Simulation summary

compound; space group; system; functional; remark; specific surface energy [J/m2]
zinc hafnium nitride Zn₈Hf₉N₁₈; P3m1; (11-20) slab; DFT-r2SCAN; -; 1.34
(001) intermetallic ZrTl₂ surface; P4/mmm; -; DFT-r2SCAN; -; 0.95
(11-2) intermetallic ScTi₂Ir₃ surface; C2/m; -; DFT-PBEsol; -; 1.76
(010) Si₂O(PO₄)₂ surface; P1; -; r2SCAN+rVV10; -; 0.78
Sm3Os4Ge13; Pm-3n; (210) surface; DFT-r2SCAN; -; 1.18
vanadium osmium boride VOsB₄; Pmma; (111) slab; DFT-r2SCAN; -; 3.15
calcium copper vanadium oxide CaCu₅V₂O₁₂; Pn-3; (111) slab; DFT-r2SCAN; -; 0.96
(0001) intermetallic TaPd₆Al surface; P6₃/mmc; -; DFT-r2SCAN; -; 1.75
LaN; P4/nmm; (100) surface; r2SCAN+rVV10; -; 0.79
(011) Hf₃Pt₂CuInSn₂ surface; Imm2; -; DFT-r2SCAN; may be polar; 2.03
BiSe; Cmcm; (151) surface; r2SCAN+D4; -; 0.14
(310) Na₂BaGeTe₄ surface; I-42m; -; r2SCAN+rVV10; -; 0.40
copper titanium oxide Cu₂Ti₅O₁₂; P2₁/c; (210) slab; r2SCAN+U+rVV10; perhaps lowered by a distortion; 1.45
AgAuTeS3; P21/m; (10-2) surface; DFT-r2SCAN; -; 0.27
(041) intermetallic Y₃Ni₄ surface; Cmcm; -; DFT-r2SCAN; -; 1.36
mercury thallium indium phosphide HgTlIn₂P₄; I-42m; (103) slab; r2SCAN+rVV10; -; 0.55
LuAlO3; P63cm; (11-20) surface; DFT-r2SCAN; -; 1.03
tantalum molybdenum nitride TaMo₅N₉; Cm; (31-1) slab; DFT-r2SCAN; -; 2.23
lanthanum protactinium nickel silicide LaPaNi₂Si₂; P-3m1; (0001) slab, spin polarization neglected; DFT-r2SCAN; -; 1.51
lithium silver chloride LiAgCl₂; R-3m; (01-15) slab; DFT-r2SCAN; -; 0.29
(0001) Y₄O₄NF surface; P-3m1; -; r2SCAN+rVV10; may be polar; 1.42
(11-20) Mn₂Au₂OS₃ surface; P3m1; -; DFT-r2SCAN; -; 0.43
ScPtAs; F-43m; (100) surface; DFT-r2SCAN; -; 1.33
La2Ru2Al2B; I4/mmm; (001) surface; DFT-PBEsol; -; 0.59